Computed values

VAu (space group Pm-3m, no. 221)
functional: MS2
remark: doubtful
DOS near E_F (about ±0.2 eV): 1.038 states/eV per atom

platinum monogermanide (space group P-6m2, no. 187)
functional: r²SCAN
DOS near E_F (about ±0.2 eV): 0.178 states/eV per atom
Fermi velocity averaged over the Fermi surface: 5.226 10⁵ m/s

HfTiAsSb (space group P63mc, no. 186)
functional: LDA (VWN)
DOS near E_F (about ±0.2 eV): 0.708 states/eV per atom

ZrAu5Ag2 (space group I4/mmm, no. 139), lattice fixed to that of ZrPd5Ag2
functional: GGA-PBEsol
DOS near E_F (about ±0.2 eV): 0.359 states/eV per atom

CrSn4C5 (space group P3m1, no. 156)
functional: r2SCAN+rVV10
DOS near E_F (about ±0.2 eV): 0.124 states/eV per atom
spin polarization P close to the Fermi level: 89.36 %
max. atomic spin moment m_s: 2.344 μB

Hg2Sn2SeTe3 (space group C2/m, no. 12), lattice fixed to that of Pb2Sn2SeTe3
functional: GGA-PBEsol
DOS near E_F (about ±0.2 eV): 0.389 states/eV per atom

W2B (space group I4/mcm), +1.8% shear strain between [001] and [100]
functional: GGA-PBEsol
DOS near E_F (about ±0.2 eV): 0.573 states/eV per atom
strain energy per atom: 2.012 meV atom⁻¹
σ_shear: 2.944 GPa

Cd3N (space group P-6m2)
functional: HLE17
DOS near E_F (about ±0.2 eV): 0.529 states/eV per atom
Fermi velocity averaged over the Fermi surface: 4.932 10⁵ m/s

MnCN2 (space group P63/mmc), on the lattice of CoCN2
functional: PBEsol+SOC
DOS near E_F (about ±0.2 eV): 0.524 states/eV per atom
max. atomic spin moment m_s: 2.718 μB
largest orbital moment magnitude on any atom: 0.002 μB

PtAg3 (space group Pm-3m, no. 221)
functional: TPSS
remark: doubtful: the k-mesh, or the interpolation on it, may be too coarse
DOS near E_F (about ±0.2 eV): 0.287 states/eV per atom
Fermi velocity averaged over the Fermi surface: 8.453 10⁵ m/s

PdAgSn (space group P4/nmm, no. 129)
functional: LDA
DOS near E_F (about ±0.2 eV): 0.431 states/eV per atom

Zr3AlC (space group Pm-3m, no. 221)
functional: GGA-PBEsol
DOS near E_F (about ±0.2 eV): 0.439 states/eV per atom
isotropic shear modulus μ (Hill approximation): 87.67 GPa
E_VRH: 219.1 GPa
C11: 300.6 GPa
C12: 68.28 GPa
C44: 72.54 GPa